Formula; Space group; System; Theory; Remark; Result
hcp Ru; P63/mmc, no. 194; vanadium substitutional; DFT-PBEsol; this method missed its lab check; "formation energy relative to the unstrained crystal at -1.5% hydrostatic volume strain -17 meV; formation energy relative to the unstrained crystal at +1.5% hydrostatic volume strain 13 meV; formation energy relative to the unstrained crystal at -2% biaxial strain in the (001) plane -55 meV; formation energy relative to the unstrained crystal at +2% biaxial strain in the (001) plane 24 meV; ΔE^f (σ ∥ [100], ε = -1%) -10 meV; ΔE^f (σ ∥ [100], ε = +1%) 6 meV"
ferroelectric orthorhombic HfO2; -; Va(Hf) center, in its lowest form at each charge; DFT-HSE06; "a doubtful state; not checked against measurements"; "variation in defect formation energy with Fermi level at the top of the valence band, charge state -4, isotropic volume change of -1.5% 227 meV; variation in defect formation energy with Fermi level at the top of the valence band, charge state -4, isotropic volume change of +1.5% -231 meV; strain-induced shift in formation energy under -2% in-plane biaxial strain on (001), q = -4, EF = E_VBM 142 meV; strain-induced shift in formation energy under +2% in-plane biaxial strain on (001), q = -4, EF = E_VBM -363 meV; change in defect formation energy at -1% strain under uniaxial stress along [100], charge state -4, Fermi level at the VBM -25 meV; change in defect formation energy at +1% strain under uniaxial stress along [100], charge state -4, Fermi level at the VBM 11 meV"
bcc Fe; Im-3m, no. 229; Ti(Fe) center; RPBE; this method missed its lab check; "formation energy relative to the unstrained crystal at -1.5% hydrostatic volume strain 72 meV; formation energy relative to the unstrained crystal at +1.5% hydrostatic volume strain -70 meV; formation energy relative to the unstrained crystal at -2% biaxial strain in the (110) plane 121 meV; formation energy relative to the unstrained crystal at +2% biaxial strain in the (110) plane -90 meV; ΔE^f (σ ∥ [100], ε = -1%) 15 meV; ΔE^f (σ ∥ [100], ε = +1%) -14 meV"
cubic C; Fd-3m, no. 227; Nb(C) center, in its lowest form at each charge; DFT-HSE06; -; "variation in defect formation energy with Fermi level at the top of the valence band, charge state +1, isotropic volume change of -1.5% 638 meV; variation in defect formation energy with Fermi level at the top of the valence band, charge state +1, isotropic volume change of +1.5% -622 meV; formation energy shift for q = +1 at EF = EV under -2% in-plane biaxial strain on (001), energetically preferred orientation 1634 meV; formation energy shift for q = +1 at EF = EV under +2% in-plane biaxial strain on (001), energetically preferred orientation -1214 meV; formation energy at -1% strain under [110] uniaxial stress relative to the unstrained crystal, charge state +1, energetically most favourable orientation, Fermi level at the valence band maximum 296 meV; formation energy at +1% strain under [110] uniaxial stress relative to the unstrained crystal, charge state +1, energetically most favourable orientation, Fermi level at the valence band maximum -416 meV"
quartz (O2Si); P3221, no. 154; Mg(Si) center, in its lowest form at each charge; DFT-HSE06; "the supercell may bias an open shell's anisotropy; not checked against measurements"; "variation in defect formation energy with Fermi level at the top of the valence band, charge state -1, isotropic volume change of -1.5% 47 meV; variation in defect formation energy with Fermi level at the top of the valence band, charge state -1, isotropic volume change of +1.5% -49 meV; strain-induced shift in formation energy under -2% in-plane biaxial strain on (001), q = -1, EF = E_VBM 159 meV; strain-induced shift in formation energy under +2% in-plane biaxial strain on (001), q = -1, EF = E_VBM -177 meV; formation energy at -1% strain under [100] uniaxial stress relative to the unstrained crystal, charge state -1, energetically most favourable orientation, Fermi level at the valence band maximum 3 meV; formation energy at +1% strain under [100] uniaxial stress relative to the unstrained crystal, charge state -1, energetically most favourable orientation, Fermi level at the valence band maximum -71 meV"
CaF2; Fm-3m; vacancy of Ca next to interstitial H, in its lowest form at each charge; DFT-HSE06; not checked against measurements; "variation in defect formation energy with Fermi level at the top of the valence band, charge state -1, isotropic volume change of -1.5% 77 meV; variation in defect formation energy with Fermi level at the top of the valence band, charge state -1, isotropic volume change of +1.5% -86 meV; formation energy shift for q = -1 at EF = EV under -2% in-plane biaxial strain on (001), energetically preferred orientation 29 meV; formation energy shift for q = -1 at EF = EV under +2% in-plane biaxial strain on (001), energetically preferred orientation -371 meV; formation energy at -1% strain under [110] uniaxial stress relative to the unstrained crystal, charge state -1, energetically most favourable orientation, Fermi level at the valence band maximum 4 meV; formation energy at +1% strain under [110] uniaxial stress relative to the unstrained crystal, charge state -1, energetically most favourable orientation, Fermi level at the valence band maximum -48 meV"
β-Si3N4; P63/m; Al on Si's site next to interstitial O, in its lowest form at each charge; DFT-HSE06; "the supercell may bias an open shell's anisotropy; not checked against measurements"; "hydrostatic strain-induced shift in formation energy for charge state q = 0 at ΔV/V = -1.5% 167 meV; hydrostatic strain-induced shift in formation energy for charge state q = 0 at ΔV/V = +1.5% -167 meV; formation enthalpy change of the defect in charge state 0 with -2% equibiaxial strain in the (001) plane 297 meV; formation enthalpy change of the defect in charge state 0 with +2% equibiaxial strain in the (001) plane -310 meV; ΔE_form (-1% strain, uniaxial stress ∥ [100], q = 0, most stable orientation) 36 meV; ΔE_form (+1% strain, uniaxial stress ∥ [100], q = 0, most stable orientation) -47 meV"
4H-CSi; P63mc, no. 186; Hf(Si) center, in its lowest form at each charge; DFT-HSE06; not checked against measurements; "hydrostatic strain-induced shift in formation energy for charge state q = 0 at ΔV/V = -1.5% 224 meV; hydrostatic strain-induced shift in formation energy for charge state q = 0 at ΔV/V = +1.5% -218 meV; formation enthalpy change of the defect in charge state 0 with -2% equibiaxial strain in the (001) plane 611 meV; formation enthalpy change of the defect in charge state 0 with +2% equibiaxial strain in the (001) plane -629 meV; formation energy relative to the unstrained crystal at -1% strain under [100] uniaxial stress, defect charge 0 119 meV; formation energy relative to the unstrained crystal at +1% strain under [100] uniaxial stress, defect charge 0 -127 meV"
wurtzite GaN; -; Rh(i) center, in its lowest form at each charge; DFT-HSE06; not checked against measurements; "variation in defect formation energy with Fermi level at the top of the valence band, charge state +1, isotropic volume change of -1.5% 313 meV; variation in defect formation energy with Fermi level at the top of the valence band, charge state +1, isotropic volume change of +1.5% -300 meV; strain-induced shift in formation energy under -2% in-plane biaxial strain on (001), q = +1, EF = E_VBM 818 meV; strain-induced shift in formation energy under +2% in-plane biaxial strain on (001), q = +1, EF = E_VBM -644 meV; formation energy at -1% strain under [100] uniaxial stress relative to the unstrained crystal, charge state +1, energetically most favourable orientation, Fermi level at the valence band maximum 172 meV; formation energy at +1% strain under [100] uniaxial stress relative to the unstrained crystal, charge state +1, energetically most favourable orientation, Fermi level at the valence band maximum -101 meV"
bixbyite In2O3; Ia-3; Be on In's site, in its lowest form at each charge; DFT-HSE06; not checked against measurements; "variation in defect formation energy with Fermi level at the top of the valence band, charge state -1, isotropic volume change of -1.5% -100 meV; variation in defect formation energy with Fermi level at the top of the valence band, charge state -1, isotropic volume change of +1.5% 85 meV; formation energy shift for q = -1 at EF = EV under -2% in-plane biaxial strain on (001), energetically preferred orientation -256 meV; formation energy shift for q = -1 at EF = EV under +2% in-plane biaxial strain on (001), energetically preferred orientation 18 meV; formation energy at -1% strain under [110] uniaxial stress relative to the unstrained crystal, charge state -1, energetically most favourable orientation, Fermi level at the valence band maximum -98 meV; formation energy at +1% strain under [110] uniaxial stress relative to the unstrained crystal, charge state -1, energetically most favourable orientation, Fermi level at the valence band maximum -34 meV"
monoclinic GaInO4Zn; P2/m, no. 10; Mg(Zn)–O(i) complex, with its cations ordered, in its lowest form at each charge; DFT-HSE06; "the pair may not be bound; not checked against measurements"; "hydrostatic strain-induced shift in formation energy for charge state q = 0 at ΔV/V = -1.5% 133 meV; hydrostatic strain-induced shift in formation energy for charge state q = 0 at ΔV/V = +1.5% -130 meV; formation enthalpy change of the defect in charge state 0 with -2% equibiaxial strain in the (001) plane 264 meV; formation enthalpy change of the defect in charge state 0 with +2% equibiaxial strain in the (001) plane -229 meV; formation energy relative to the unstrained crystal at -1% strain under [100] uniaxial stress, defect charge 0 51 meV; formation energy relative to the unstrained crystal at +1% strain under [100] uniaxial stress, defect charge 0 -52 meV"
diamond cubic Si; Fd-3m, no. 227; B(Si)–In(Si) complex, in its lowest form at each charge; DFT-HSE06; the spin is unsure; "hydrostatic strain-induced shift in formation energy for charge state q = 0 at ΔV/V = -1.5% -31 meV; hydrostatic strain-induced shift in formation energy for charge state q = 0 at ΔV/V = +1.5% 23 meV; formation energy shift for q = 0 under -2% in-plane biaxial strain on (001), energetically preferred orientation -133 meV; formation energy shift for q = 0 under +2% in-plane biaxial strain on (001), energetically preferred orientation -14 meV; ΔE_form (-1% strain, uniaxial stress ∥ [110], q = 0, most stable orientation) -61 meV; ΔE_form (+1% strain, uniaxial stress ∥ [110], q = 0, most stable orientation) -21 meV"